{"compound": "Cu(CH3N(CH3)CH2C(CH3)O)/Cu(111)", "method": "rev-vdW-DF2", "shortest bond from adsorbate Cu to surface Cu [Å]": 2.40, "longest C-C bond length within the adsorbate [Å]": 1.52, "C-O bond length within the adsorbate [Å]": 1.23, "Cu-N bond length within the adsorbate [Å]": 2.11, "longest C-N bond length within the adsorbate [Å]": 1.48}
{"compound": "CuH/θ-CuAl2(001) (Al-terminated)", "method": "rev-vdW-DF2", "shortest bond from adsorbate Cu to surface Cu [Å]": 2.42, "shortest bond from adsorbate Cu to surface Al [Å]": 2.46, "shortest bond from adsorbate H to surface Al [Å]": 1.80, "Cu-H bond length within the adsorbate [Å]": 1.65}